Computed values

Crystal  Space group  Case  Functional  Remark  Result
Pb2CaBiBr2Cl  P4/mmm  -  GGA-PBEsol  -  electronic density of states near the Fermi level (within about 0.2 eV) 0.186 states/eV per atom; Hill shear modulus 11.74 GPa; Young's modulus (Voigt–Reuss–Hill average) 31.51 GPa; C11 71.01 GPa; C12 17.21 GPa; C13 12.30 GPa
Sr2TiSnO6  C2/m  -  r²SCAN  -  lattice constant a 9.726 Å; unit-cell parameter b 5.620 Å; lattice parameter c 5.651 Å; theoretical density 5.778 g/cm³; mean nearest-neighbor separation 2.085 Å; lattice parameter β (conventional cell) 125.4 deg
NbNi2  C2/m  -  optB88-vdW  -  electronic density of states near the Fermi level (within about 0.4 eV) 0.737 states/eV per atom
AgSn2Br5  C2/c  -  r2SCAN+rVV10+SOC  doubtful: it includes the strain energy of another functional's geometry  formation enthalpy -0.90 eV/atom
SrMgZnAl2  I-4m2  -  HISS  -  electronic density of states near the Fermi level (within about 0.2 eV) 0.377 states/eV per atom
WAlO4  P21/c  -  vdW-DF3-opt2  -  electronic density of states near the Fermi level (within about 0.4 eV) 0.475 states/eV per atom
NaAgHgSiTe4  I-4  -  PET-OMat-S (machine-learned potential)  -  cell volume per atom 34.3 Å3/atom
ZrTiGe  P-62m  -  vdW-DF2  -  cell volume per atom 19.3 Å3/atom
Hf2N2Se  Immm  -  GGA-PBEsol  without LO-TO splitting  ω_max(Γ) 676 cm⁻¹
Nb3WS8  R3m  -  rVV10  -  K_0 54 GPa
Co3CuAl2  P4mm  +3% biaxial strain in the (001) plane, other dimensions held  MACE-MPA-0 (machine-learned potential)  -  E_strain 19.16 meV atom⁻¹; average in-plane normal stress (+ tensile, − compressive) 8.183 GPa
Bi4Al3GaO12  P-1  -  r²SCAN  without LO-TO splitting  ω_max(Γ) 704 cm⁻¹
Zr3In  P63/mmc  -  r2SCAN+SOC  -  calculated bandgap energy 0.00 eV
Ni2Ag3  R-3m  -  r²SCAN  doubtful  total magnetic moment per atom 0.27 μB per atom
AuCuSi  F-43m  -  SevenNet-l3i5 (machine-learned potential)  -  K_0 137 GPa
WMoN  P4/nmm  -  r²SCAN  -  cell volume per atom 11.9 Å3/atom
CuAuHgSiSe4  I-4  -  PET-OMat-S (machine-learned potential)  doubtful: the cell and its end members may not have kept one structure  energy relative to the composition-weighted average of Cu2HgSiSe4 and Au2HgSiSe4 in their I-42m forms 1.433 meV atom⁻¹
orthorhombic AgCNS  Pnnm  (001) in-plane biaxial strain of -3%, no out-of-plane cell relaxation  r²SCAN  -  average electronic part of the relative permittivity 3.904; static refractive index n(0) averaged over directions 1.976
Mg3TiAg4  P4/mmm  -  MACE-MPA-0 (machine-learned potential)  -  lowest zone-centre optic mode frequency (negative when imaginary) 54.44 cm⁻¹
TiCr2SiC4  P3m1  -  HSE06  -  cell volume per atom 10.7 Å3/atom
lithium astatide (LiAt)  F-43m  -  PET-MAD-S 1.6 (machine-learned potential)  -  formation enthalpy -1.28 eV/atom
ordered Cd0.5Hg0.5Se0.5Te0.5  R3m  +2% (0001) biaxial strain  GGA-PBEsol  -  E_strain 5.908 meV atom⁻¹; average in-plane normal stress (+ tensile, − compressive) 1.478 GPa
SrCa2SiCl2  Immm  -  LDA  -  cell volume per atom 25.1 Å3/atom
Cu2ScGaSe4  I-42m  -  HSEsol  -  cell volume per atom 22.5 Å3/atom
ordered Hg0.4Zn0.6S0.2Se0.8  R3m  +1.2% (11-20) biaxial strain  r²SCAN  -  cell volume per atom 25.0 Å3/atom
Cu2CdSnSe3S  Cm  -  r²SCAN  doubtful: the gap is so narrow that the bands may be crossed or inverted  calculated minimum vertical band gap 0.069 eV
Sr2TeH2  I4/mmm  on the lattice of Ca2TeH2  r²SCAN  -  mean nearest-neighbor separation 2.543 Å; ⟨d_NN⟩ (Sr site, 4-fold coordination) 2.350 Å
Mg2HfO4  C2/m  -  SCAN  -  cell volume per atom 12.5 Å3/atom
ordered K0.5Na0.5SnBi  P4mm  -  HSE06  -  formation enthalpy -0.14 eV/atom
SrOs2O6  P-31m  (0001) in-plane biaxial strain of +1.5%, no out-of-plane cell relaxation  HSE06  -  E_strain 7.152 meV atom⁻¹; average in-plane normal stress (+ tensile, − compressive) 5.358 GPa
ordered In0.5Al0.25Ga0.25Se  P1  +0.8% (001) biaxial strain  GGA-PBEsol  -  cell volume per atom 26.0 Å3/atom
TiMoAu  P4/nmm  -  GGA-PBEsol  -  cell volume per atom 15.9 Å3/atom